[B3LYP] hexagonal BaAs [P-6m2, No. 187]: computed smallest direct gap = 2.050 eV
[LDA (VWN)] full-Heusler HfCo2Ga, uniaxial [111] strain of -3%, laterally clamped: electronic density of states near the Fermi level (within about 0.2 eV) = 0.688 states/eV per atom, average Fermi velocity = 2.811 10⁵ m/s, spin polarisation near the Fermi level = 20.35 %, maximum spin magnetic moment on a single atom = 0.404 Bohr magnetons
[DFT (PBEsol)] trigonal BaAl2ZrO6 [P-3m1, No. 164]: static εr = 20
[HSE06 hybrid DFT] Mg2SiSe4 [I-42m]: formation energy from the elements = -1.0 eV atom⁻¹
[DFT-LDA] triclinic Na2ScInI4Br2 [P-1, No. 2]: V/N = 34 Å^3/atom
[PET-OMat-S (machine-learned potential)] tetragonal Sc2S [P4/nmm, No. 129], +1.5% isotropic strain within the (100) plane: V/N = 21 Å^3/atom
[r²SCAN+D3(BJ)] La4Pt4IBr3 [Cm]: maximum phonon frequency at Γ (simulation cell) = 175.8 cm-1, ΔE_mix vs. P-3m1 LaPtI and P-3m1 LaPtBr = 1.681 meV per atom
[DFT (PBEsol)] cubic Cs2LuAgBr6 [Fm-3m, No. 225]: effective mass of electrons = 0.25 m0
[SevenNet-0 (machine-learned potential)] Cr3Si-type trimolybdenum silicide, same cell size and shape as Ti3Si (remark: without LO-TO splitting): highest-frequency Γ mode without LO–TO splitting = 289 cm-1
[PET-OMat-S (machine-learned potential)] Na2PbI4 [Cmmm], +1.2% biaxial strain in the (001) plane: V/N = 41 Å^3/atom
[optB86b-vdW] Nb3W [Pm-3n]: electronic density of states near the Fermi level (within about 0.2 eV) = 1.234 states/eV per atom
[PET-OMat-S (machine-learned potential)] tetragonal Rh6CuNiAl4 [I4/mmm, No. 139], -0.75% isotropic strain within the (100) plane: E_strain = 1.776 meV per atom, avg. in-plane stress (+ = tension) = -2.878 GPa